Simulation summary

With r²SCAN+rVV10, we obtain for (NOF2)(BF4) (P1) a bulk modulus K of 18 GPa. With r2SCAN meta-GGA, we obtain for rhombohedral W$_6$BaO$_{12}$ (R-3) (temperature: 300) a LTC in the direction of easiest heat flow at 300 K from the phonon Boltzmann equation at the r2SCAN level of 5.02 W/(m·K), a lattice contribution to the thermal conductivity at 300 K (directional average, single isotope per element, r2SCAN + BTE) of 4.05 W/(m·K), a four-phonon scattering rate of heat-carrying phonons normalized to their total rate at 300 K (Boltzmann equation, r2SCAN functional) of 5.5 %, a phonon MFP at 50% of cumulative κ$_L$ at 300 K from the Boltzmann transport equation with r2SCAN of 45.9 nm, a r2SCAN-BTE κ$_l$ ∥ a at 300 K of 3.54 W/(m·K) and a κ$_{ph}$(300 K) parallel to b from the Peierls–Boltzmann equation at the r²SCAN level of 3.54 W/(m·K). With r2SCAN meta-GGA, we obtain for triclinic BeCuSi$_3$As$_5$ (P1) a shear modulus of elasticity of 56 GPa and a modulus of elasticity of 138 GPa. Calculations on rhombohedral ScSbTe$_3$ (R3m) with vdW-DF-cx yield a mass density of 6.04 g/cc and an energy relative to the most stable decomposition products of 15 meV atom⁻¹. Calculations on tetragonal FeMn$_8$Ge$_7$N$_{16}$ (P-4) with r2SCAN meta-GGA yield a bulk modulus K of 165 GPa. Calculations on Mg13Cr3S16 (Im-3) with HSE06 hybrid DFT yield a calculated bandgap energy of 1.3 eV. Calculations on rhombohedral LaSiTe$_3$ (R-3) with HSE06 hybrid DFT yield a formation energy from the elements of -1.0 eV atom⁻¹. Calculations on tetragonal Ga$_2$Ca$_2$LiN$_2$F (I4/mmm) with r2SCAN meta-GGA yield a shear modulus of elasticity of 50 GPa and a modulus of elasticity of 123 GPa. With r2SCAN meta-GGA, we obtain for tetragonal Mn$_4$ZnN$_5$(110) (I4/m) a work function of 4.0 eV. Calculations on tetragonal La$_2$SrB$_{15}$H$_2$ (I4/mmm) with r2SCAN meta-GGA yield a formation energy from the elements of -0.6 eV atom⁻¹. Calculations on orthorhombic Ti$_2$GdRbO$_6$ (Cmc2$_1$) with HSE06 hybrid DFT yield a calculated bandgap energy of 4.1 eV. Calculations on trigonal HgTe$_4$ (P3$_1$21) (temperature: 300, bands: hse06, carriers: electrons, doping: 19) with phonons at Γ and the response to a field (r²SCAN+rVV10) yield an ε$_{static}$ as supplied to AMSET of 41.4 and a ħω_po of 11 meV. Calculations on orthorhombic GeSiC$_2$ (Pmc2$_1$) (carriers: holes) with a thermal average over PBEsol's bands (fitted to HSE06's, with spin-orbit coupling) yield a conductivity effective mass of holes from the HSE06 band structure of 0.810 m_0. Calculations on rhombohedral HgCaO$_2$ (R-3m) with r²SCAN0 (remark: without LO-TO splitting) yield a highest phonon wavenumber at q = 0 (without LO–TO splitting) of 700 cm^-1. Calculations on Hf3BeB4C (P-6m2) with r2SCAN meta-GGA yield an electrical resistivity at 300 K of 7 micro-ohm cm. Calculations on Os3O8 (Cmmm) with r²SCAN+rVV10 yield a formation energy from the elements of -1.0 eV atom⁻¹. With r²SCAN+rVV10, we obtain for tetragonal Be$_2$CuBS$_4$(103) (I-4) a γ$_{surf}$ of 0.9 J/m². With r²SCAN, Reuss's bound at 300 K, we obtain for cubic Co$_4$TaHf (F-43m) a bulk modulus (Reuss bound) at 300 K calculated with r²SCAN of 194.5 GPa. With HSE06 hybrid DFT, we obtain for rhombohedral PdAg$_2$O$_3$ (R3c) a calculated bandgap energy of 1.5 eV. Calculations on NbSe2I2 (C2/m) (temperature: 600, bands: hse06, carriers: electrons, doping: 19) with AMSET without the carriers' screening of phonons (r²SCAN's bands fitted to HSE06's, with spin-orbit coupling) yield an electron mobility at 600 K (AMSET) of 11 cm²/Vs, an AMSET electron mobility along the second-best axis at 600 K of 8 cm²/Vs, a relative contribution of polar optical phonons to electron scattering in the pure crystal at 600 K of 90 %, an inverse electron lifetime due to polar phonons in the impurity-free crystal at 600 K of 92.7 per ps, a μ$_e$ (n = 10¹⁹ cm⁻³, 600 K, AMSET) of 8 cm²/Vs and an n-type electrical conductivity from AMSET at a carrier density of 10¹⁹ cm⁻³ and T = 600 K of 12 S/cm. Calculations on Rb3MgTiBr9 (P6322) with r2SCAN meta-GGA yield a r2SCAN electronic dielectric constant of 3.43. With phonons alone in r²SCAN, at 300 K, we obtain for hexagonal GaZn$_2$Ni (P6$_3$/mmc) an electron MFP at 300 K (r²SCAN, incl. SOC correction if any) of 15.3 nm and a r2SCAN electron-phonon resistivity at 300 K, SOC-corrected where applicable of 7.84 micro-ohm cm. With HSE06 hybrid DFT, we obtain for hexagonal Bi$_3$TeO$_9$B (P6$_3$) a calculated bandgap energy of 4.1 eV. Calculations on tetragonal Au$_7$Ru$_6$Ge$_2$Si$_3$ (P4/mmm) with r2SCAN meta-GGA yield a mass density of 13.84 g/cc, a crystal binding energy relative to isolated atoms of 4.86 eV atom⁻¹ and a total DOS at the Fermi energy of 0.364 per eV per atom.